First-principles data

| formula | space group | method | remark | formation energy [eV per atom] | measured |
|---|---|---|---|---|---|
| La2Ru4ZnGe3 | P-4m2 | r2SCAN | - | -0.54 | - |
| CaAg3B | P-6m2 | OFR2 | doubtful: it includes the strain energy of another functional's geometry | 0.24 | - |
| CaIn2Se4 | I422 | r2SCAN+D3(BJ)-ATM | - | -1.09 | - |
| K2CdSnBi2 | P3m1 | r2SCAN | - | -0.31 | - |
| Ti6SnPb | Amm2 | BEEF-vdW | - | -0.15 | - |
| Zn2SiO4 phase II | - | r2SCAN | - | -2.28 | Zn2SiO4 (R-3): formation enthalpy = -1636.7 kJ/mol (298 K) |
| Co4RuWSi4 | Cmmm | PBEsol | - | -0.20 | - |
| NbCoSi | P4/nmm | MACE-MPA-0 (machine-learned potential) | - | -0.69 | - |
| Sn2TaSe4Te2 | P3m1 | PET-OMAD-S (machine-learned potential) | doubtful: it includes the strain energy of another functional's geometry | -0.34 | - |
| Ca2CN2O | R-3m | r2SCAN | - | -1.78 | - |
| InSn | Pm-3m | rVV10 | doubtful: it includes the strain energy of another functional's geometry | 0.06 | - |
| ordered In0.375Ga0.625P | R3m | PET-OMAD-S (machine-learned potential) | - | -0.30 | - |
| Na3Tl2InO6 | C2/m | MACE-MPA-0 (machine-learned potential) | - | -1.40 | - |
| Li4CaAs2 | R-3m | LDA | doubtful: it includes the strain energy of another functional's geometry | -0.90 | - |
| ordered Mg0.25Hg0.75Se0.75Te0.25 | P3m1 | MACE-MPA-0 (machine-learned potential) | - | -0.45 | - |
| MoIr4Al5 | P4/mmm | r2SCAN+rVV10 | doubtful: it includes the strain energy of another functional's geometry | -0.85 | - |
| ordered CuAl1.5Ga0.5O4 | R-3m | MACE-MPA-0 (machine-learned potential) | - | -2.20 | - |
| BaScCuTe3 | Cmcm | PBEsol | - | -1.17 | - |
| ordered Cs0.2K0.4Na0.4H | C2/m | LDA | doubtful: it includes the strain energy of another functional's geometry | -0.24 | - |
| BaRhIrAl2 | I-4m2 | SG4 | - | -0.54 | - |
| TiV2SiC4 | P3m1 | r2SCAN | - | -0.14 | - |
| VNb | Cmmm | HSE06 | doubtful: it includes the strain energy of another functional's geometry | 0.09 | - |
| HfZrTiS6 | P3m1 | PET-OMat-S+D3(BJ) (machine-learned potential) | - | -1.57 | - |
| Sn6S3TeSe2 | Cm | r2SCAN | - | -0.38 | - |
| MgY3C | Pm-3m | HSE06 | doubtful: it includes the strain energy of another functional's geometry | -0.32 | - |
| YPd2Al3 | P6/mmm | vdW-DF3-opt2 | - | -0.86 | - |
| Sn7C | Pm | r2SCAN | - | 0.41 | - |
| ordered Mg0.4Zn0.6O | I-4m2 | MS2 | doubtful: it includes the strain energy of another functional's geometry | -1.99 | - |
| Ga2Al2N3As | Pm | PBEsol | - | -0.61 | - |
| Ba2SrCaO8 | Immm | r2SCAN | - | -2.01 | - |
| ordered Ba0.75Ca0.25Se | P4/mmm | PET-OMAD-S+D3(BJ) (machine-learned potential) | - | -2.01 | - |
| MgZn2Se3 | P63mc | PET-MAD-S 1.6 (machine-learned potential) | - | -1.06 | - |